{"formula": "otherwise hydrogen-terminated 4H-SiC(0001) surface with steps one bilayer high", "case": "reaction SiCl4(g) → SiCl3* + Cl* (dissociative adsorption; SiCl3 goes to the C atom and Cl to the Si atom) at an atom of a step's edge and the lower terrace's nearest (bare C and bare Si), 2.62 nm² cell", "xc": "r²SCAN+rVV10", "length of the new Si-C bond in the product [Å]": 1.93, "length of the new Cl-Si bond in the product [Å]": 2.06}